Computed values

Task: estimate the rev-vdW-DF2 result for CHC adsorbed on Si-terminated NiSi2(111) precovered with 15.6 Si per nm² (1.15 nm² cell) (remark: the surface itself rearranges; the layer rearranges into a lower form than its reference).
Answer: nearest surface Si distance from adsorbate C 1.82 Å, C–C bond length in the adsorbate 1.22 Å and adsorbate C–H bond length 1.07 Å

Q: What does rev-vdW-DF2 give for CH2 on the Si-terminated (112) surface of tetragonal MoSi2 bearing 6.5 CH3 species per nm² (1.24 nm² cell) (remark: the surface itself rearranges; the layer has a lower arrangement that the search missed; may include a further rebuilding of the surface)?
A: The nearest surface Si distance from adsorbate C is 1.88 Å, the nearest surface Mo distance from adsorbate C is 2.51 Å, the nearest surface Mo distance from adsorbate H is 2.02 Å and the maximum C-H bond length within the adsorbate is 1.18 Å.

Q: What does rev-vdW-DF2 give for CH3C(CH2)CH3 on Si-terminated tetragonal WSi2(112) in the presence of preadsorbed nitrogen (7.2 × 10¹⁴ atoms/cm²) (1.24 nm² cell) (remark: the surface itself rearranges)?
A: The nearest surface Si distance from adsorbate C is 1.94 Å and the maximum C–C bond distance in the adsorbate is 1.56 Å.

Task: estimate the rev-vdW-DF2 result for a CHCHCHCHCCHCH surface species on NiSi(010) with Ni and Si in the outermost layer (axis lengths b < a < c).
Answer: nearest surface Si distance from adsorbate C 1.87 Å and maximum C–C bond distance in the adsorbate 1.49 Å